La2AsTe [P4/mmm], (110) surface, 9.4 Å film by DFT (PBEsol) -> surface energy 0.52 J/m²
LaPt₂Zn₂(100) surface [I4/mmm], 6.0 Å film by r2SCAN+SOC (remark: doubtful: it includes the strain energy of another functional's geometry) -> surface energy 1.29 J/m²
Sc₃RhCo₂(110) surface [P4/mmm], 8.8 Å film by vdW-DF (remark: doubtful: it includes the strain energy of another functional's geometry) -> surface energy 1.81 J/m²
TiNbSi4 [C2/m], (110) surface, 10.2 Å film by MS-PBEl (remark: doubtful: it includes the strain energy of another functional's geometry) -> surface energy 1.74 J/m²
SrCu₂SiS₄(100) surface [I4̄2m], 6.1 Å film by r2SCAN meta-GGA -> surface energy 0.40 J/m²
WRh₃(101̄0) surface [P6₃/mmc], 4.7 Å film by r2SCAN meta-GGA -> surface energy 2.59 J/m²
Hf₄NbC₂N₃(010) surface [Cm], 4.5 Å film by HSE06 hybrid DFT (remark: doubtful: it includes the strain energy of another functional's geometry) -> surface energy 1.76 J/m²
Fe₆Co(101) surface [I4/mmm], 8.3 Å film by EAM (force field) -> surface energy 1.81 J/m²
Nb4WSi3 [I4/mcm], (101) surface, 9.0 Å film by HSE06 hybrid DFT (remark: doubtful: it includes the strain energy of another functional's geometry) -> surface energy 2.47 J/m²
HgF₂(110) surface [Fm3̄m], 15.7 Å film by vdW-DF -> surface energy 0.59 J/m²
CaInAs [P4/nmm], (100) surface, 12.5 Å film by r2SCAN+SOC (remark: doubtful: it includes the strain energy of another functional's geometry) -> surface energy 0.80 J/m²
Ga₂Al₃PAs₄(010) surface [Imm2], 8.0 Å film by DFT (PBEsol) -> surface energy 0.78 J/m²
CoCu₂Al₃(112̄0) surface [P3m1], 5.4 Å film by r2SCAN+rVV10 (remark: doubtful: it includes the strain energy of another functional's geometry) -> surface energy 1.67 J/m²
Rb2VSe5 [C2], (001) surface, 4.9 Å film by r2SCAN meta-GGA (remark: not the ground state) -> surface energy 0.19 J/m²
Ru₂RhPt(110) surface [P4mm], 7.6 Å film by PET-MAD-S 1.6 (machine-learned potential) -> surface energy 2.71 J/m²
Sc2TiO5 [Cmcm], (001) surface, 20.0 Å film by MACE-MPA-0 (machine-learned potential) -> surface energy 1.09 J/m²
Au₂Ag₇(101̄0) surface [P6̄2m], 13.7 Å film by DFT (PBEsol) -> surface energy 1.03 J/m²
Ru4Rh5 [I4/mmm], (110) surface, 11.3 Å film by r2SCAN meta-GGA -> surface energy 3.33 J/m²
LiSrBi(100) surface [Pnma], 12.1 Å film by DFT (PBEsol) (remark: doubtful: the cells may differ in a second way, such as a distortion that only some of them made, so their differences needn't come from the stated change) -> surface energy 0.82 J/m²
FeSO₄(100) surface [Pmn2₁], 11.9 Å film by r2SCAN meta-GGA (remark: not the ground state) -> surface energy 0.47 J/m²
Ru₂PtNiAl₄(110) surface [P4/mmm], 8.5 Å film by r2SCAN meta-GGA -> surface energy 2.01 J/m²
TaVMoC₂(112̄0) surface [R3m], 6.0 Å film by MACE-MPA-0 (machine-learned potential) -> surface energy 2.80 J/m²
Ti₄Pd₄Au₃(001) surface [I4/mmm], 15.7 Å film by r2SCAN meta-GGA -> surface energy 2.05 J/m²
GaAl3BAs5 [Imm2], (100) surface, 7.7 Å film by DFT (PBEsol) -> surface energy 0.74 J/m²
CsRbZn₂P₂(112̄0) surface [P3̄m1], 8.1 Å film by HISS (remark: doubtful: it includes the strain energy of another functional's geometry) -> surface energy 0.39 J/m²
CsInBr₃(010) surface [P1̄], 22.5 Å film by r2SCAN meta-GGA -> surface energy 0.12 J/m²
pyrite-type ZnO₂(001) surface, 4.9 Å film by DFT (PBEsol) -> surface energy 0.66 J/m²
Ba2SrCa [R3m], (11-20) surface, 4.2 Å film by HSE06 hybrid DFT (remark: doubtful: it includes the strain energy of another functional's geometry) -> surface energy 0.36 J/m²
Pb₄SnS₅(100) surface [I4/m], 4.6 Å film by DFT (PBEsol) -> surface energy 0.44 J/m²
Ag₃TeS₃(001) surface [P2₁/m], 8.1 Å film by r2SCAN meta-GGA -> surface energy 0.33 J/m²
Pt₂Pd₂Ni₅(100) surface [C2/m], 20.8 Å film by EAM (force field) -> surface energy 1.93 J/m²
SrCaSn(110) surface [F4̄3m], 10.9 Å film by SCAN (remark: doubtful: it includes the strain energy of another functional's geometry) -> surface energy 0.62 J/m²